Calculated properties

NbAg3Po4 in P-43m | r2SCAN+rVV10 | atomic volume 33.5 Å³/atom
HfCu2Si2 (hafnium copper silicide) in #139 | MS2 | atomic volume 13.8 Å³/atom